Calculated properties

## HgP₂ [P6₃/mmc, no. 194]
PBEsol results
lattice constant a: 3.253 Å
lattice constant c: 13.55 Å
density: 7.024 g/cm³
mean distance to the nearest neighbour: 2.584 Å

## SnSeS₄ [P2/m, no. 10]
r²SCAN+rVV10 results
lattice constant a: 5.923 Å
lattice constant b: 3.623 Å
lattice constant c: 6.209 Å
density: 4.062 g/cm³
mean distance to the nearest neighbour: 2.537 Å
β of the conventional cell: 90.40 °

## Al5AsSb4 [R3m], at 0.5 GPa
r²SCAN results
lattice constant a: 4.291 Å
lattice constant c: 52.58 Å
density: 4.141 g/cm³
mean distance to the nearest neighbour: 2.601 Å
shortest distance from As to its first shell of neighbours: 2.463 Å
longest distance from As to its first shell of neighbours: 2.575 Å

## CsRbOsO2F4 [Cm], +1.5% biaxial strain in the (001) plane
r²SCAN results
lattice constant a: 10.58 Å
lattice constant b: 6.349 Å
lattice constant c: 4.827 Å
density: 5.291 g/cm³
mean distance to the nearest neighbour: 2.143 Å
longest distance from Cs to its first shell of neighbours: 3.350 Å

## RbSnInBr4Cl2 [C2], -0.8% biaxial strain in the (001) plane
r²SCAN results
lattice constant a: 7.070 Å
lattice constant b: 12.79 Å
lattice constant c: 7.409 Å
density: 3.522 g/cm³
mean distance to the nearest neighbour: 2.724 Å
shortest distance from Rb to its first shell of neighbours: 3.269 Å

## La₂Ni₃Ge [P-6m2, no. 187], -1% biaxial strain in the (0001) plane
r²SCAN results
lattice constant a: 4.075 Å
lattice constant c: 8.298 Å
density: 7.329 g/cm³
mean distance to the nearest neighbour: 2.602 Å
shortest distance from La to its first shell of neighbours: 3.101 Å
longest distance from La to its first shell of neighbours: 3.172 Å

## BaSrLaRuO6 [R3]
HSE06 results
remark: not the ground state
lattice constant a: 6.042 Å
lattice constant c: 14.34 Å
density: 6.164 g/cm³
mean distance to the nearest neighbour: 2.125 Å
shortest distance from Ru to its first shell of neighbours: 1.949 Å
longest distance from Ru to its first shell of neighbours: 1.951 Å

## Cs₂SnHgBr₆ [R-3, no. 148], +3.6% biaxial strain in the (0001) plane
HSE06 results
lattice constant a: 8.408 Å
lattice constant c: 18.92 Å
density: 4.579 g/cm³
mean distance to the nearest neighbour: 3.077 Å
shortest distance from Cs to its first shell of neighbours: 3.899 Å
longest distance from Cs to its first shell of neighbours: 4.510 Å

## SiC [I2₁2₁2₁, no. 24], +1% biaxial strain in the (001) plane
r²SCAN results
lattice constant a: 4.422 Å
lattice constant b: 4.521 Å
lattice constant c: 8.902 Å
density: 2.993 g/cm³
mean distance to the nearest neighbour: 1.811 Å
shortest distance from Si to its first shell of neighbours: 1.920 Å
experiment: unstrained SiC (hexagonal, P63mc): density = 3211 kg/m³, or 3.211 g/cm³ (298 K)

## InGaAl2N4 [R-3m]
r²SCAN results
lattice constant a: 2.999 Å
lattice constant c: 29.66 Å
density: 6.352 g/cm³
mean distance to the nearest neighbour: 2.094 Å
shortest distance from N to its first shell of neighbours: 2.054 Å
longest distance from N to its first shell of neighbours: 2.267 Å

## Ti₃Fe₂Pd [P4/mmm, no. 123]
r²SCAN results
lattice constant a: 2.890 Å
lattice constant c: 9.802 Å
density: 7.335 g/cm³
mean distance to the nearest neighbour: 2.575 Å
mean distance from Ti to its 8 nearest neighbours: 2.621 Å

## GaAl₅P₅As [Cm, no. 8], -2% biaxial strain in the (001) plane
r²SCAN results
lattice constant a: 16.62 Å
lattice constant b: 3.819 Å
lattice constant c: 7.883 Å
density: 2.961 g/cm³
mean distance to the nearest neighbour: 2.351 Å
shortest distance from As to its first shell of neighbours: 2.395 Å